Formula  Space group  Method  Theoretical smallest direct gap [eV]
Zn2SSe  P-4m2  GW (G0W0 from LDA)  2.258